First-principles data

Crystal  Symmetry  System  Theory  Remark  Result
m-hafnium dioxide  -  complex of a substitutional tantalum impurity at the hafnium site and a substitutional carbon impurity at the oxygen site, charge +2, spin 1/2, on the O site with 3 Hf at a mean 2.08 Å, about C1 symmetry, nucleus: Hf with 6 O at 2.06 to 2.24 Å and 1 C at 2.28 Å, 2.28 Å from the atom with the most spin  HSE06  -  net spin on the atom (in its Voronoi cell) 0.006 electrons; net d spin on the atom (in its PAW sphere) 0.003 electrons
3C-silicon carbide  F$\bar{4}$3m, cubic  complex of carbon on the silicon site and carbon on the silicon site, 3C polytype, charge +1, spin 1/2, about Cs symmetry, nucleus: Si with 4 C at 1.87 to 1.90 Å, 1.9 Å from the atom with the most spin, mean of 2 alike  r2SCAN on HSE06 geometries  -  net spin on the atom (in its Voronoi cell) 0.004 electrons
rutile stannic oxide  P4$_{2}$/mnm, tetragonal  complex of a substitutional zinc impurity at the tin site and a substitutional gallium impurity at the tin site, charge -2, spin 1/2, about Cs symmetry, nucleus: Sn with 6 O at 2.01 to 2.09 Å, 4.74 Å from the atom with the most spin  r2SCAN on HSE06 geometries  -  net spin on the atom (in its Voronoi cell) -0.001 electrons
monoclinic zirconium oxide  P2$_{1}$/c, monoclinic  complex of a substitutional niobium impurity at the zirconium site and a substitutional gallium impurity at the zirconium site, charge -1, spin 1/2, about C1 symmetry, nucleus: Ga with 5 O at 1.93 to 2.09 Å, part of the defect, 3.15 Å from the atom with the most spin  HSE06  -  net spin on the atom (in its Voronoi cell) 0.005 electrons; net s spin on the atom (in its PAW sphere) 0.005 electrons; net p spin on the atom (in its PAW sphere) 0.001 electrons
cubic yttrium(III) oxide  -  substitutional iron impurity at the yttrium site, charge +2, spin 3/2, on the Y site with 6 O at a mean 2.28 Å, about S6 symmetry, nucleus: Fe with 6 O at 1.94 Å, part of the defect and with the most spin  DD-PBE0 on HSE06 geometries  -  net spin on the atom (in its Voronoi cell) 3.344 electrons
silicon  -  complex of substitutional antimony and substitutional gold, charge -1, spin 1/2, about Cs symmetry, nucleus: Si with 4 Si at 2.36 to 2.37 Å, 5.89 Å from the atom with the most spin, mean of 2 alike  PBEsol on HSE06 geometries  -  net spin on the atom (in its Voronoi cell) 0.032 electrons
diamond-cubic Ge  Fd-3m  Hg on Ge's site, at the measured lattice, charge 0, spin 1, about C3v symmetry, nucleus: Ge with 4 Ge at 2.42 to 2.45 Å, 4.1 Å from the atom with the most spin, mean of 3 alike  r2SCAN on HSE06 geometries  the ground state is unsure; probably depends on the cell's size; sensitive to the k-mesh  net spin on the atom (in its Voronoi cell) 0.008 electrons
HZO  Pc, monoclinic  complex of a missing oxygen atom and a substitutional tungsten impurity at the hafnium site, polar orthorhombic phase, Hf and Zr in alternate (001) planes, charge +1, spin 1/2, on the O site with 2 Hf and 2 Zr at a mean 2.19 Å, about C1 symmetry, nucleus: Zr with 7 O at 2.02 to 2.27 Å, 3.44 Å from the atom with the most spin  HSE06  -  net spin on the atom (in its Voronoi cell) 0.007 electrons; net s spin on the atom (in its PAW sphere) 0.002 electrons; net d spin on the atom (in its PAW sphere) 0.005 electrons